Q: What does PBEsol give for the (0001) surface of Fe2O3 (space group R-3c) (6.6 Å film)?
A: The E$_{surf}$ is 1.4 J m-2.
Experimentally, Fe2O3 (haematite, R-3c) has a mean surface energy of 1.357 J/m² (surface free energy in vacuo).

Task: estimate the PBEsol result for the (1 1 0) face of zincblende ScN (space group F-43m) (t$_{film}$ = 6.8 Å).
Answer: E$_{surf}$ 1.7 J m-2

Task: estimate the MACE-MPA-0 (machine-learned potential) result for the (1 0 1) face of Gd$_{2}$O$_{2}$Se (space group I4/mmm) (t$_{film}$ = 7.3 Å).
Answer: E$_{surf}$ 0.8 J m-2

Task: estimate the PET-MAD-S 1.6 (machine-learned potential) result for the (11-20) face of ScAl$_{2}$P$_{3}$ (space group P-6m2) (t$_{film}$ = 3.6 Å).
Answer: E$_{surf}$ 0.6 J m-2

Q: What does PBEsol give for the (0 0 1) face of KSbS$_{2}$ (space group C2/c) (t$_{film}$ = 11.9 Å)?
A: The E$_{surf}$ is 0.2 J m-2.

Task: estimate the PET-MAD-S 1.6 (machine-learned potential) result for the (1 0 0) face of SiO$_{2}$ (space group Pna2$_{1}$) (t$_{film}$ = 10.2 Å).
Answer: E$_{surf}$ 2.2 J m-2
As measured, SiO2 (phase not stated) has a mean surface energy of 0.287 J/m² (surface free energy in vacuo).

Task: estimate the PBE result for the (1 0 0) face of TaTe$_{4}$ (space group P4/mcc) (t$_{film}$ = 6.6 Å).
Answer: E$_{surf}$ 0.1 J m-2

Task: estimate the MACE-MPA-0 (machine-learned potential) result for the (11-20) surface of theta-TaN (space group P-6m2) (5.9 Å film).
Answer: E$_{surf}$ 2.6 J m-2